DFT results

MnZn in Pm-3m, neutral Mn vacancy, 32-atom cell | GGA-PBEsol | mean outward NN displacement Δr around the defect -0.131 angstrom | maximum host-atom displacement 0.131 angstrom
trigonal HfMoSe3Te in P3m1, neutral antisite Se on the Hf sublattice (Se_Hf), periodic cell with 24 atoms | r2SCAN+rVV10 | mean outward NN displacement Δr around the defect 0.119 angstrom | maximum host-atom displacement 0.220 angstrom
rhombohedral Li6SbAs in R-3m, neutral Li vacancy (V_Li) (next to 1 As, 4 Li and 3 Sb), periodic cell with 32 atoms | GGA-PBEsol | mean outward NN displacement Δr around the defect -0.349 angstrom | maximum host-atom displacement 0.829 angstrom
tetragonal LaCo2B2 in I4/mmm, neutral Co vacancy (V_Co), periodic cell with 25 atoms | GGA-PBEsol | mean outward NN displacement Δr around the defect -0.239 angstrom | maximum host-atom displacement 0.308 angstrom
In3Ga2P3Sb2 in Cm, neutral P-on-Ga antisite (site 2 of 2), 30-atom cell | GGA-PBE | mean outward NN displacement Δr around the defect 0.032 angstrom | maximum host-atom displacement 0.199 angstrom
monoclinic Al4AsSb3 in Cm, neutral As vacancy (V_As), periodic cell with 32 atoms | GGA-PBEsol | mean outward NN displacement Δr around the defect -0.202 angstrom | maximum host-atom displacement 0.870 angstrom
rhombohedral MgCdTe2 in R3m, neutral antisite Mg on the Cd sublattice (Mg_Cd), periodic cell with 28 atoms | GGA-PBE | mean outward NN displacement Δr around the defect -0.044 angstrom | maximum host-atom displacement 0.045 angstrom
tetragonal FePtNi6 in P4/mmm, neutral antisite Pt on the Ni sublattice (Pt_Ni) (next to 4 Fe and 8 Ni), periodic cell with 32 atoms | GGA-PBEsol | mean outward NN displacement Δr around the defect 0.052 angstrom | maximum host-atom displacement 0.055 angstrom
monoclinic Ga4AlAs5 in Cm, neutral As vacancy (V_As) (site 2 of 5), periodic cell with 30 atoms | GGA-PBE | mean outward NN displacement Δr around the defect -0.245 angstrom | maximum host-atom displacement 0.552 angstrom
monoclinic Ti4Si3Ge in P2/m, neutral Si vacancy (V_Si) (site 2 of 3), periodic cell with 32 atoms | GGA-PBEsol | mean outward NN displacement Δr around the defect -0.018 angstrom | maximum host-atom displacement 0.105 angstrom
tetragonal GeSi2N4 in I-42d, neutral antisite Si on the Ge sublattice (Si_Ge), periodic cell with 28 atoms | GGA-PBEsol | mean outward NN displacement Δr around the defect -0.088 angstrom | maximum host-atom displacement 0.089 angstrom
trigonal InGaAlSb3 in P3m1, neutral antisite Al on the Ga sublattice (Al_Ga), periodic cell with 24 atoms | r²SCAN | mean outward NN displacement Δr around the defect 0.007 angstrom | maximum host-atom displacement 0.009 angstrom